C$_{26}$H$_{38}$CuN$_{4}$O$_{8}$ (P1) was studied in r2SCAN+rVV10, where its pressure derivative of the band gap equals 4.2 meV/GPa, its calculated dE_g/d ln V equals -0.06 eV, its calculated dE_g^dir/d ln V equals -0.09 eV and its modulus of hydrostatic compression equals 13.2 GPa. Within r2SCAN+rVV10, CrPSeS$_{3}$ (C2/m) is found to have a pressure derivative of the band gap of -16.2 meV/GPa, a calculated dE_g/d ln V of 0.40 eV, a calculated dE_g^dir/d ln V of 0.35 eV, a volume scaling exponent of the magnetic moment of 0.13 and a modulus of hydrostatic compression of 24.4 GPa. Within r2SCAN+rVV10, BiHgSrK (F$\bar{4}$3m) is found to have a pressure derivative of the band gap of 11.5 meV/GPa, a calculated dE_g/d ln V of -0.31 eV, a calculated dE_g^dir/d ln V of -0.34 eV and a modulus of hydrostatic compression of 27.0 GPa. V$_{2}$YCaO$_{6}$ (P2$_{1}$) was studied in r2SCAN+U, where its pressure derivative of the band gap equals -11.0 meV/GPa, its calculated dE_g/d ln V equals 2.06 eV, its calculated dE_g^dir/d ln V equals 2.00 eV, its volume scaling exponent of the magnetic moment equals 0.32 and its modulus of hydrostatic compression equals 187 GPa. monoclinic CuNb2O6 (P21/c) was studied in r2SCAN, where its pressure derivative of the band gap equals -43.3 meV/GPa, its calculated dE_g/d ln V equals 5.00 eV, its calculated dE_g^dir/d ln V equals 4.84 eV, its volume scaling exponent of the magnetic moment equals 0.07 and its modulus of hydrostatic compression equals 116 GPa. Within r2SCAN+rVV10, C12H20N2O6 (P-1) is found to have a pressure derivative of the band gap of -68.4 meV/GPa, a calculated dE_g/d ln V of 0.93 eV, a calculated dE_g^dir/d ln V of 0.69 eV and a modulus of hydrostatic compression of 13.5 GPa. La2Ta3O8S2 (Pnnm) was studied in r2SCAN, where its pressure derivative of the band gap equals -0.1 meV/GPa, its calculated dE_g/d ln V equals 0.01 eV, its calculated dE_g^dir/d ln V equals -0.17 eV and its modulus of hydrostatic compression equals 145 GPa. Pd$_{2}$KF$_{5}$ (Pnma) was studied in r2SCAN, where its pressure derivative of the band gap equals 12.1 meV/GPa, its calculated dE_g/d ln V equals -0.40 eV, its calculated dE_g^dir/d ln V equals -0.28 eV, its volume scaling exponent of the magnetic moment equals 0.00 and its modulus of hydrostatic compression equals 33.5 GPa.